Simulation summary

With HSE06 on r2SCAN geometries, we obtain for an In atom (bonded to 4 O at 2.04 to 2.13 Å) in non-crystalline In–Ga–Zn oxide with [In]:[Ga]:[Zn] = 3:2:1 (sample 5, generated by quenching, no defect introduced) (remark: such values missed their lab check, which had only other elements; a learned potential made the glass) a ¹¹⁵In quadrupolar coupling constant C_Q of 277 MHz.